Computed values

## BaZnO2 (Pna21), (100) surface, 9.5 Å film
DFT-HSE06 results
IP: 3.49 eV